Computed values

Formula  Space group  Functional  Density [g/cm³]  Energy above competing phases [meV/atom]  Cohesive energy [eV/atom]
CaGeSe2  R-3m  r2SCAN+rVV10  4.64  110  4.10
HfMg$_2$S$_4$  Pnma  r2SCAN meta-GGA  3.86  137  4.68